{"formula": "CoNiPd₄", "sg": "Cmmm, No. 65", "xc": "r2SCAN", "log moment slope with log volume": 0.07, "hydrostatic bulk modulus [GPa]": 180}
{"formula": "V₅Ru₆As", "sg": "Immm, No. 71", "xc": "r2SCAN", "log moment slope with log volume": 5.06, "hydrostatic bulk modulus [GPa]": 253}